First-principles data

With r²SCAN, we obtain for marcasite-type RuP2 in Pnnm an average electron effective mass of 0.68 mₑ.

With WC, we obtain for orthorhombic indium monosulfide in Pnnm (started as Pnnm) a calculated VBM–CBM gap of 0.78 eV. Experiment gives it a band gap of 1.9 eV (orthorhombic).

Calculations on a sheet of TlGaTe2 with r²SCAN (remark: doubtful) yield a CBM depth below vacuum of 3.94 eV.

Calculations on Ba2CaTi3O9 in Amm2 (+1.5% biaxial strain in the (001) plane, other dimensions held) with PBE yield a reciprocal of the direction-averaged inverse hole effective mass of 1.364 mₑ, an E(ε) − E(0) of 5.672 meV per atom and an avg. in-plane stress (+ = tension) of 4.681 GPa.

With r²SCAN, we obtain for trigonal Zn3S2Se in P3m1 a lattice parameter a of 3.875 Å, a unit-cell parameter c of 9.500 Å, a theoretical density of 4.559 g/cm^3 and a ⟨dNN⟩ of 2.350 Å.

With PBE, we obtain for orthorhombic Ta3Ti2HfN6 in Pmm2 (+1.5% uniaxial strain along [001]) a distance from titanium to the furthest atom in its first coordination sphere of 2.284 Å and an average transverse strain of -0.448 %.

Calculations on monoclinic indium monoselenide with PET-OMat-S+D3(BJ) (machine-learned potential) yield a volume per atom of 25.2 Å^3/atom.

Calculations on MgZn3O4 in Pm (+1.5% biaxial strain in the (010) plane) with r²SCAN yield a volume per atom of 12.0 Å^3/atom.

With PBE, we obtain for rhombohedral Ge3N2 in R3m a mean density of states in a window of roughly ±0.2 eV centred on EF of 0.252 states/eV per atom.

With PBEsol, we obtain for ScTi3C4 in Cmmm (+3% biaxial strain in the (010) plane) a calculated VBM–CBM gap of 0.00 eV.

With PBE, we obtain for monoclinic Pb2TaScGe2 in C2 (+4.5% biaxial strain in the (100) plane) a mean density of states in a window of roughly ±0.2 eV centred on EF of 0.488 states/eV per atom, an E(ε) − E(0) of 38.53 meV per atom and an avg. in-plane stress (+ = tension) of 5.816 GPa.

With EAM (force field), we obtain for monoclinic AlCu3Ni2 in Pm a bulk modulus B0 of 81 GPa.